a single Nb adatom at a close-packed step of Pt(100) was studied in transition-state theory on RPBE with r²SCAN+rVV10's prefactor (remark: the same calculation in r2SCAN+rVV10 missed its lab check on barriers; the adatom is metastable, as it's lower once it enters or rearranges the surface; the prefactor is assumed, and may be tenfold off), where its step-edge exchange rate per path for adatom descent at 25 °C equals 1.6e+10 s⁻¹, its step-edge exchange rate per path for adatom descent at 100 °C equals 4.8e+10 s⁻¹ and its step-edge exchange rate per path for adatom descent at 250 °C equals 1.6e+11 s⁻¹. a single palladium adatom at the B-type step edge, with its triangular microfacet, on zinc (0001) was studied in transition-state theory on r²SCAN+rVV10 (remark: this method missed its lab check on barriers; the adatom is metastable, as it's lower once it enters or rearranges the surface; the prefactor is assumed, and may be tenfold off; only a scale, as the barrier is under 3 kT), where its step-edge exchange rate per path for adatom descent at 25 °C equals 1.4e+12 s⁻¹, its step-edge exchange rate per path for adatom descent at 100 °C equals 1.4e+12 s⁻¹, its step-edge exchange rate per path for adatom descent at 250 °C equals 1.5e+12 s⁻¹ and its step-edge exchange rate per path for adatom descent at 400 °C equals 1.6e+12 s⁻¹. Within transition-state theory on RPBE, a single Hf adatom at a type-A step edge (square microfacet) of Co(0001) (remark: the same calculation in r2SCAN+rVV10 missed its lab check on barriers; the prefactor is assumed, and may be tenfold off) is found to have a step-edge exchange rate per path for adatom descent at 25 °C of 3.1e+07 s⁻¹, a step-edge exchange rate per path for adatom descent at 100 °C of 2.7e+08 s⁻¹, a step-edge exchange rate per path for adatom descent at 250 °C of 3.2e+09 s⁻¹ and a step-edge exchange rate per path for adatom descent at 400 °C of 1.3e+10 s⁻¹. Within transition-state theory on r²SCAN+rVV10 with PBEsol's prefactor, a single W adatom at a close-packed step of V(110) (remark: this method missed its lab check on barriers; the adatom is metastable, as it's lower once it enters or rearranges the surface; the prefactor is assumed, and may be tenfold off; only a scale, as the barrier is under 3 kT) is found to have a step-edge exchange rate per path for adatom descent at 25 °C of 1.6e+11 s⁻¹, a step-edge exchange rate per path for adatom descent at 100 °C of 2.6e+11 s⁻¹, a step-edge exchange rate per path for adatom descent at 250 °C of 4.4e+11 s⁻¹ and a step-edge exchange rate per path for adatom descent at 400 °C of 5.9e+11 s⁻¹. Within transition-state theory on PBEsol, a single titanium adatom at the B-type step edge, with its triangular microfacet, on rhodium (111) (remark: the same calculation in r2SCAN+rVV10 missed its lab check on barriers; the prefactor is assumed, and may be tenfold off) is found to have a step-edge exchange rate per path for adatom descent at 25 °C of 2.8e+07 s⁻¹, a step-edge exchange rate per path for adatom descent at 100 °C of 2.8e+08 s⁻¹, a step-edge exchange rate per path for adatom descent at 250 °C of 4e+09 s⁻¹ and a step-edge exchange rate per path for adatom descent at 400 °C of 1.7e+10 s⁻¹. a single Al adatom at a B-type step on Al(111) with Zn in every other edge site was studied in transition-state theory on r²SCAN+rVV10 (remark: this method missed its lab check on barriers; the adatom is metastable, as it's lower once it enters or rearranges the surface; the added element's arrangement is assumed; the prefactor is assumed, and may be tenfold off; only a scale, as the barrier is under 3 kT), where its step-edge exchange rate per path for adatom descent at 25 °C equals 3.5e+12 s⁻¹, its step-edge exchange rate per path for adatom descent at 100 °C equals 3.5e+12 s⁻¹, its step-edge exchange rate per path for adatom descent at 250 °C equals 3.5e+12 s⁻¹ and its step-edge exchange rate per path for adatom descent at 400 °C equals 3.5e+12 s⁻¹. a single magnesium adatom at the B-type step edge, with its triangular microfacet, on gold (111) was studied in transition-state theory on RPBE with r²SCAN+rVV10's prefactor (remark: the same calculation in r2SCAN+rVV10 missed its lab check on barriers; the prefactor is assumed, and may be tenfold off; only a scale, as the barrier is under 3 kT), where its step-edge exchange rate per path for adatom descent at 25 °C equals 1e+12 s⁻¹, its step-edge exchange rate per path for adatom descent at 100 °C equals 1.2e+12 s⁻¹, its step-edge exchange rate per path for adatom descent at 250 °C equals 1.4e+12 s⁻¹ and its step-edge exchange rate per path for adatom descent at 400 °C equals 1.5e+12 s⁻¹. a single Ir adatom at an A step (with a square microfacet), with In in every second site of its edge, of Ir(111) was studied in transition-state theory on RPBE with r²SCAN+rVV10's prefactor (remark: the same calculation in r2SCAN+rVV10 missed its lab check on barriers; the adatom is metastable, as it's lower once it enters or rearranges the surface; the added element's arrangement is assumed; the prefactor is assumed, and may be tenfold off), where its step-edge exchange rate per path for adatom descent at 25 °C equals 2.1e+09 s⁻¹, its step-edge exchange rate per path for adatom descent at 100 °C equals 8.7e+09 s⁻¹, its step-edge exchange rate per path for adatom descent at 250 °C equals 4.4e+10 s⁻¹ and its step-edge exchange rate per path for adatom descent at 400 °C equals 1.1e+11 s⁻¹.